{"compound": "AsCuIn4LiPS4", "space_group": "Pmn21, orthorhombic", "method": "r2SCAN-L", "remark": "doubtful: it includes the strain energy of another functional's geometry", "enthalpy of mixing ΔH_mix from the Pmn21 end members LiCuIn4As2S4 and LiCuIn4P2S4 [meV atom⁻¹]": 1.627}